Calculated properties

ZrW2(100) on a CaSb2O6(10-12) substrate; r²SCAN+rVV10 (remark: this method failed a lab check: work of separation); work of separation 3.91 J m-2
Si3Ge covered by a-SiO2; r²SCAN with hybrid band edges (remark: a learned potential made the glass; this method failed its lab check); conduction band offset (SiO2 relative to Si3Ge) 3.341 eV; valence band offset (hole barrier) 5.574 eV